Calculated properties

| Compound | Symmetry | Theory | Remark | Energy of formation [eV per atom] |
|---|---|---|---|---|
| Pt6TeSe5 | R32 | PBEsol | doubtful: it includes the strain energy of another functional's geometry | 0.0 |